Simulation summary

Q: What does r2SCAN give for KRhS2 (#166)?
A: The enthalpy of formation is -0.62 eV per atom.

Q: What does MACE-MPA-0 (machine-learned potential) give for Si3N2O3 (#63)?
A: The bulk elastic modulus is 234 GPa.

Task: estimate the HSE06+D3 result for Ca2In2S5 (#164) (-1.6% (0001) biaxial strain) (remark: without LO-TO splitting).
Answer: top zone-centre optical mode 432 cm^-1

Task: estimate the HSE12s result for Hf3SiC (#63).
Answer: calculated electronic band gap 0.00 eV